crystal & case & method & remark & smallest principal static dielectric constant εs,min & intermediate principal value of the static permittivity tensor & highest principal value of the static permittivity tensor \\
\hline
(110) SrTiO3/LaScO3 perovskite SL & 1 and 1 cation planes in turn, stress-free, space group P21, pseudocubic axes a ≤ b, single domain at 0 K and fixed strain & DFT-PBEsol & the same calculation in r2SCAN+rVV10 missed its lab check; the cell is polar, so this may be a frozen ferroelectric's response; omits the quantum motion that keeps real SrTiO3 non-polar & 33.5 & 43.4 & 56.2 \\